Computed values

Calculations on a vacancy of C next to interstitial H in 3C-SiC [F-43m] (3C polytype, charge 0, spin 1/2, about C2v symmetry, nucleus: C with 4 Si at 1.88 to 1.89 Å, 4.7 Å from the atom with the most spin, mean of 2 alike) with DD-PBE0 on HSE06 geometries yield an isotropic HFCC for ¹³C of 7.86 MHz, a b(¹³C) (where A∥ = a + 2b) of 1.26 MHz and a net unpaired spin inside the atomic Voronoi polyhedron of 0.012 electrons.